Task: estimate the rev-vdW-DF2 result for Al(CH3)ClF on the Al-terminated (110) surface of Al3Ta.
Answer: closest Al(ads)–Ta(surf) contact 2.81 angstrom, minimum Al-Al bond length between adsorbate and surface 2.85 angstrom, closest Cl(ads)–Al(surf) contact 2.38 angstrom, closest F(ads)–Al(surf) contact 1.88 angstrom, d(Al–C) in the adsorbate 1.97 angstrom and d(C–H) in the adsorbate 1.10 angstrom